{"formula": "amorphous Al2O3 with 7.2 OH per nm²", "case": "reaction C3H9Si* + H2 → C3H10Si + H* at a full inhibitor layer of (diethylamino)trimethylsilane (bound by SiMe3(NEt2) + H* → SiC3H9* + C4H11N; 2.7 per nm²), 1.11 nm² cell, gas at 10 Pa", "xc": "transition-state theory on ωB97M-V//r2SCAN+rVV10", "remark": "r2SCAN+rVV10 missed its lab check on layers' densities and losses; one patch of a glass that a learned potential made; the slab has a lower form; with estimated vibrations", "log₁₀ of the net reaction rate per surface site (s⁻¹) at 150 °C, side reactions ignored": -25.4, "log₁₀ of the net reaction rate per surface site (s⁻¹) at 250 °C, side reactions ignored": -20.0, "log₁₀ of the net reaction rate per surface site (s⁻¹) at 350 °C, side reactions ignored": -16.4, "log₁₀ of the net reaction rate per surface site (s⁻¹) at 450 °C, side reactions ignored": -13.8}
{"formula": "amorphous SiO2 with 4.1 OH per nm²", "case": "reaction [C2H3O2]* + Ru(acac)2(CO)2 → [C2H3O2]Ru(acac)2(CO)* + CO (Ru(acac)2(CO)2 = bis(acetylacetonato)dicarbonylruthenium) at a full inhibitor layer of acetic acid (bound by AcOH + OH* → C2H3O2* + H2O; 3.4 per nm²), 1.45 nm² cell, gas at 10 Pa", "xc": "transition-state theory on ωB97M-V//r2SCAN+rVV10", "remark": "not checked against measurements; an unconfirmed saddle; crowded by its periodic images; one patch of a glass that a learned potential made; the separated products may be too high; the slab has a lower form; with estimated vibrations", "log₁₀ of the net reaction rate per surface site (s⁻¹) at 150 °C, side reactions ignored": -15.2, "log₁₀ of the net reaction rate per surface site (s⁻¹) at 250 °C, side reactions ignored": -13.1, "log₁₀ of the net reaction rate per surface site (s⁻¹) at 350 °C, side reactions ignored": -11.7}
{"formula": "2×1 reconstruction of the Si0.5Ge0.5 (100) surface terminated with one chlorine per dimerized atom", "case": "reaction Cl* + SiH4 → H* + SiH3Cl, lateral cell area 1.22 nm², under 10 Pa of gas", "xc": "transition-state theory on HSE06-D3(BJ)//r2SCAN+rVV10", "remark": "r2SCAN+rVV10 missed its lab check on sticking probabilities; one random arrangement of the alloy", "log₁₀ of the net reaction rate per surface site (s⁻¹) at 150 °C, side reactions ignored": -11.9, "log₁₀ of the net reaction rate per surface site (s⁻¹) at 250 °C, side reactions ignored": -9.3, "log₁₀ of the net reaction rate per surface site (s⁻¹) at 350 °C, side reactions ignored": -7.5, "log₁₀ of the net reaction rate per surface site (s⁻¹) at 450 °C, side reactions ignored": -6.1}
{"formula": "bare tungsten(110)", "case": "reaction OctPO3H2 → C8H18O3P* + H* (by C-H scission; OctPO3H2 = octylphosphonic acid), lateral cell area 1.48 nm², under 10 Pa of gas", "xc": "transition-state theory on rev-vdW-DF2//r2SCAN+rVV10", "remark": "this method missed its lab check on sticking probabilities; assumes that the H is carried off; crowded by its periodic images; with estimated vibrations", "log₁₀ of the net reaction rate per surface site (s⁻¹) at 150 °C, side reactions ignored": 4.2, "log₁₀ of the net reaction rate per surface site (s⁻¹) at 250 °C, side reactions ignored": 4.2, "log₁₀ of the net reaction rate per surface site (s⁻¹) at 350 °C, side reactions ignored": 4.2, "log₁₀ of the net reaction rate per surface site (s⁻¹) at 450 °C, side reactions ignored": 4.1}
{"formula": "amorphous Si3N4 surface with 4.3 NH2 nm⁻² and 4.3 NH nm⁻²", "case": "reaction N-[C4H8O]* + Hf(NMe2)4 → N-Hf(NMe2)3* + [C4H8O]NMe2* (Hf(NMe2)4 = tetrakis(dimethylamido)hafnium) at a full inhibitor layer of butanal (bound by butanal → C4H8O*; 0.9 per nm²), lateral cell area 1.16 nm², under 10 Pa of gas", "xc": "transition-state theory on optB88-vdW//r2SCAN+rVV10", "remark": "not checked against measurements; its edge-sharing tetrahedra may be unusually reactive; one patch of a glass that a learned potential made; the product can fall back, so it assumes a further step that takes 1 s; the slab has a lower form; with estimated vibrations", "log₁₀ of the net reaction rate per surface site (s⁻¹) at 150 °C, side reactions ignored": -18.5, "log₁₀ of the net reaction rate per surface site (s⁻¹) at 250 °C, side reactions ignored": -16.5, "log₁₀ of the net reaction rate per surface site (s⁻¹) at 350 °C, side reactions ignored": -16.4}
{"formula": "bare Cu(111)", "case": "reaction [C8H17S]* + HfCp(NMe2)3 → NMe2* + [C8H17S]Hf(C5H5)(NMe2)2 (HfCp(NMe2)3 = (cyclopentadienyl)tris(dimethylamido)hafnium) at a full inhibitor layer of 1-octanethiol (bound by OctSH → C8H17S* + ½ H2; 6.1 per nm²), 1.48 nm² cell, gas at 10 Pa", "xc": "transition-state theory on r2SCAN+rVV10", "remark": "not checked against measurements; a surface atom is drawn up, over an unknown barrier; an inhibitor lifts off the surface, over an unknown barrier; from a constrained structure, not a true saddle; the final products' energy is unknown; with estimated vibrations", "log₁₀ of the net reaction rate per surface site (s⁻¹) at 150 °C, side reactions ignored": -57.5, "log₁₀ of the net reaction rate per surface site (s⁻¹) at 250 °C, side reactions ignored": -47.0, "log₁₀ of the net reaction rate per surface site (s⁻¹) at 350 °C, side reactions ignored": -39.9}
{"formula": "bare molybdenum(110)", "case": "reaction MoO2(acac)2 → MoO(acac)2* + O* (MoO2(acac)2 = bis(acetylacetonato)dioxomolybdenum) at a full inhibitor layer of bis(dimethylamino)dimethylsilane (bound by SiMe2(NMe2)2 → SiC6H17N2* + ½ H2; 2.0 per nm²), lateral cell area 1.54 nm², under 10 Pa of gas", "xc": "transition-state theory on r2SCAN+rVV10", "remark": "not checked against measurements; from a constrained structure, not a true saddle; the adsorbed precursor is ionized, so this holds only at about one per cell; the inhibitors move aside, over an unknown barrier; the product can fall back, so it assumes a further step that takes 1 s; the rate leaves out the wait in a deeper state, so may be far too fast; the top may be a constrained point on the way into the layer; with estimated vibrations", "log₁₀ of the net reaction rate per surface site (s⁻¹) at 150 °C, side reactions ignored": -3.1, "log₁₀ of the net reaction rate per surface site (s⁻¹) at 250 °C, side reactions ignored": -3.1, "log₁₀ of the net reaction rate per surface site (s⁻¹) at 350 °C, side reactions ignored": -5.0}
{"formula": "disordered RuO2 layer on Ru(0001), with 3.8 OH per nm² (a model of ruthenium's native oxide)", "case": "reaction SiMe3(NMe2) → SiC5H15N(H)* (in which the surface's O-H bond parts, with what it took from the surface in brackets; SiMe3(NMe2) = (dimethylamino)trimethylsilane), 1.57 nm² cell, gas at 10 Pa", "xc": "transition-state theory on rev-vdW-DF2//r2SCAN+rVV10", "remark": "this method missed its lab check on sticking probabilities; includes a change of the surface's moments; includes a rearrangement of the surface; its electronic state is in doubt; no saddle was found; one patch of a glass that a learned potential made; the product can fall back, so it assumes a further step that takes 1 s", "log₁₀ of the net reaction rate per surface site (s⁻¹) at 150 °C, side reactions ignored": 0.4, "log₁₀ of the net reaction rate per surface site (s⁻¹) at 250 °C, side reactions ignored": -2.3, "log₁₀ of the net reaction rate per surface site (s⁻¹) at 350 °C, side reactions ignored": -4.2, "log₁₀ of the net reaction rate per surface site (s⁻¹) at 450 °C, side reactions ignored": -5.5}
{"formula": "amorphous Ta2O5 with 4.7×10¹⁴ OH/cm²", "case": "reaction Hf(NMe2)4 → HfC8H24N4(H2)* (in which the surface's O-H bond parts, with what it took from the surface in brackets; Hf(NMe2)4 = tetrakis(dimethylamido)hafnium) at a full inhibitor layer of bis(dimethylamino)dimethylsilane (bound by SiMe2(NMe2)2 + H* → SiC4H12N* + C2H7N; 3.1 per nm²), less one molecule per cell,, lateral cell area 1.27 nm², under 10 Pa of gas", "xc": "transition-state theory on rev-vdW-DF2//r2SCAN+rVV10", "remark": "not checked against measurements; a lower path may exist; from a constrained structure, not a true saddle; one patch of a glass that a learned potential made; the slab has a lower form; with estimated vibrations", "log₁₀ of the net reaction rate per surface site (s⁻¹) at 150 °C, side reactions ignored": -11.3, "log₁₀ of the net reaction rate per surface site (s⁻¹) at 250 °C, side reactions ignored": -10.5, "log₁₀ of the net reaction rate per surface site (s⁻¹) at 350 °C, side reactions ignored": -11.4}
{"formula": "bare ruthenium(0001)", "case": "reaction [C3H7O]* + HfCp(NMe2)3 → NMe2* + [C3H7O]Hf(C5H5)(NMe2)2 (HfCp(NMe2)3 = (cyclopentadienyl)tris(dimethylamido)hafnium) at a full inhibitor layer of isopropanol (bound by iPrOH → C3H7O* + ½ H2; 3.8 per nm²), lateral cell area 1.57 nm², under 10 Pa of gas", "xc": "transition-state theory on rev-vdW-DF2//r2SCAN+rVV10", "remark": "not checked against measurements; an unconfirmed saddle; the separated products may be too high; with estimated vibrations", "log₁₀ of the net reaction rate per surface site (s⁻¹) at 150 °C, side reactions ignored": -21.1, "log₁₀ of the net reaction rate per surface site (s⁻¹) at 250 °C, side reactions ignored": -18.4, "log₁₀ of the net reaction rate per surface site (s⁻¹) at 350 °C, side reactions ignored": -16.6}
{"formula": "Si(100)-(2×1) with H-Si-Si-H surface dimers (one H per dimer atom)", "case": "reaction Si-H* + SiH2I2 → Si-SiH2I* + HI, lateral cell area 1.18 nm², under 10 Pa of gas", "xc": "transition-state theory on rev-vdW-DF2//r2SCAN+rVV10", "remark": "this method missed its lab check on sticking probabilities; an upper limit; other bonds change too; the saddle may be that of another motion; with estimated vibrations", "log₁₀ of the net reaction rate per surface site (s⁻¹) at 150 °C, side reactions ignored": -13.8, "log₁₀ of the net reaction rate per surface site (s⁻¹) at 250 °C, side reactions ignored": -11.2, "log₁₀ of the net reaction rate per surface site (s⁻¹) at 350 °C, side reactions ignored": -9.4, "log₁₀ of the net reaction rate per surface site (s⁻¹) at 450 °C, side reactions ignored": -8.1}
{"formula": "amorphous HfO2 with 6.7 OH per nm²", "case": "reaction O-H* + Ru(tmm)(CO)3 → O-Ru(CO)3(tmm·H)* (Ru(tmm)(CO)3 = tricarbonyl(trimethylenemethane)ruthenium) at a full inhibitor layer of 3-hexyne (bound by hexyne + H* → C6H11*; 2.5 per nm²), less one molecule per cell,, 1.19 nm² cell, gas at 10 Pa", "xc": "transition-state theory on rev-vdW-DF2//r2SCAN+rVV10", "remark": "not checked against measurements; from a constrained structure, not a true saddle; one patch of a glass that a learned potential made; the product can fall back, so it assumes a further step that takes 1 s; the true top may be higher; with estimated vibrations", "log₁₀ of the net reaction rate per surface site (s⁻¹) at 150 °C, side reactions ignored": -15.1, "log₁₀ of the net reaction rate per surface site (s⁻¹) at 250 °C, side reactions ignored": -15.0, "log₁₀ of the net reaction rate per surface site (s⁻¹) at 350 °C, side reactions ignored": -14.9}
{"formula": "bare (100) face of TiN", "case": "reaction Ru(tmm)(CO)3 → Ru(tmm)(CO)2* + CO* (Ru(tmm)(CO)3 = tricarbonyl(trimethylenemethane)ruthenium) at a full inhibitor layer of 1-hexyne (bound by BuCCH → C6H9* + ½ H2; 5.6 per nm²), less one molecule per cell,, lateral cell area 1.78 nm², under 10 Pa of gas", "xc": "transition-state theory on optB88-vdW//r2SCAN+rVV10", "remark": "not checked against measurements; a higher saddle may lie on the way; no saddle was found; the product can fall back, so it assumes a further step that takes 1 s; the products lie above the transition state; with estimated vibrations", "log₁₀ of the net reaction rate per surface site (s⁻¹) at 150 °C, side reactions ignored": -11.4, "log₁₀ of the net reaction rate per surface site (s⁻¹) at 250 °C, side reactions ignored": -11.8, "log₁₀ of the net reaction rate per surface site (s⁻¹) at 350 °C, side reactions ignored": -12.1}
{"formula": "bare C54-TiSi2(001)", "case": "reaction BuSH → C4H9S* + H* (by C-H scission; BuSH = butanethiol), 1.57 nm² cell, gas at 10 Pa", "xc": "transition-state theory on optB88-vdW//r2SCAN+rVV10", "remark": "r2SCAN+rVV10 missed its lab check on sticking probabilities; assumes that the H is carried off; other bonds change too; the slab has a lower form; with estimated vibrations", "log₁₀ of the net reaction rate per surface site (s⁻¹) at 150 °C, side reactions ignored": 1.3, "log₁₀ of the net reaction rate per surface site (s⁻¹) at 250 °C, side reactions ignored": 2.8, "log₁₀ of the net reaction rate per surface site (s⁻¹) at 350 °C, side reactions ignored": 2.3, "log₁₀ of the net reaction rate per surface site (s⁻¹) at 450 °C, side reactions ignored": 1.9}
{"formula": "amorphous Si2N2O with 1.7 NH2, 3.4 OH and 3.4 NH per nm²", "case": "reaction N-H* + MoCl5 → N-MoCl4* + HCl at a full inhibitor layer of (dimethylamino)trimethylsilane (bound by SiMe3(NMe2) + H* → SiC3H9* + C2H7N; 2.5 per nm²), less one molecule per cell,, 1.18 nm² cell, gas at 10 Pa", "xc": "transition-state theory on optB88-vdW//r2SCAN+rVV10", "remark": "not checked against measurements; its edge-sharing tetrahedra may be unusually reactive; one patch of a glass that a learned potential made; the slab has a lower form; with estimated vibrations", "log₁₀ of the net reaction rate per surface site (s⁻¹) at 250 °C, side reactions ignored": -3.1, "log₁₀ of the net reaction rate per surface site (s⁻¹) at 400 °C, side reactions ignored": -2.8, "log₁₀ of the net reaction rate per surface site (s⁻¹) at 550 °C, side reactions ignored": -2.6}
{"formula": "AlN(0001) with 75% of the surface Al atoms bearing NH2 and 25% bearing NH3", "case": "reaction Hacac → C5H7O2* + H* (Hacac = acetylacetone (enol)), lateral cell area 1.00 nm², under 10 Pa of gas", "xc": "transition-state theory on optB88-vdW//r2SCAN+rVV10", "remark": "r2SCAN+rVV10 missed its lab check on sticking probabilities; from a constrained structure, not a true saddle; the polar slab has an unscreened field; the product can fall back, so it assumes a further step that takes 1 s; with estimated vibrations", "log₁₀ of the net reaction rate per surface site (s⁻¹) at 150 °C, side reactions ignored": -6.1, "log₁₀ of the net reaction rate per surface site (s⁻¹) at 250 °C, side reactions ignored": -7.4, "log₁₀ of the net reaction rate per surface site (s⁻¹) at 350 °C, side reactions ignored": -8.3, "log₁₀ of the net reaction rate per surface site (s⁻¹) at 450 °C, side reactions ignored": -8.9}